[r²SCAN+D4] In5Al3P2Sb6 [Pm, No. 6], neutral antisite In on the Sb sublattice (In_Sb) (site 4 of 6), 32-site supercell, all Δμ = 0 relative to the elemental phases (remark: doubtful: it includes the strain energy of another functional's geometry): energy of formation = 1.67 eV
[LDA] Mg3ZnO4 [Pm-3m, No. 221], neutral H in an interstitial position (H_i), 32-site supercell, all Δμ = 0 relative to the elemental phases (remark: doubtful: it includes the strain energy of another functional's geometry): energy of formation = 2.54 eV